Calculations on Mg on Al's site next to Si on Al's site in wurtzite AlN in P63mc (charge +1, spin 1/2, about C1 symmetry, nucleus: Al with 4 N at 1.86 to 1.91 Å, 1.9 Å from the atom with the most spin) with PBEsol on HSE06 geometries (remark: the isotropic part lacks core polarization) yield an isotropic ²⁷Al hyperfine coupling a of -15.9 MHz and an axial ²⁷Al hyperfine coupling b (A∥ = a + 2b) of 0.72 MHz.